crystal & symmetry & method & hydrostatic pressure coefficient of the energy gap [meV/GPa] & theoretical hydrostatic deformation potential of the gap (dE_g/dlnV) [eV] & theoretical slope of the minimum direct gap vs. ln(V/V_0) [eV] & bulk modulus (K) [GPa] & lab value \\
\hline
γ-SnF2 & P41212 & r2SCAN meta-GGA & -40.6 & 0.60 & 0.10 & 14.8 & SnF2 (monoclinic, C2/c): bulk modulus 17.19 GPa (single crystal, 293 K, adiabatic, Hill average of single-crystal constants, ultrasonic pulse) \\
C2HN3PbS & Pbca, #61 & r2SCAN+rVV10 & -149 & 2.67 & 2.71 & 17.9 & - \\